Simulation summary

formula, space group, case, functional, remark, result
Ru diffusion along the Σ5 (310)[001] symmetric tilt grain boundary in fcc Cu, -, -, RPBE, the same calculation in r2SCAN missed its lab check; may depend on the cell's width, "total activation energy for diffusion along [1-30] 1.45 eV; change in diffusion activation energy from bulk to boundary (direction of lowest activation energy) -1.17 eV; ΔQ + E_seg for the direction of lowest activation energy, with ΔQ = Qgb − Q_bulk -1.24 eV"
HfSiO4, I41/amd, "B on Si's site next to P on Si's site, in its lowest form at each charge", DD-r2SCAN, not checked against measurements, "trace of the relaxation volume tensor for q = +1, EF at the VBM -7.2 Å^3; ΔV_rel (q = +1, EF = EC) -3.3 Å^3"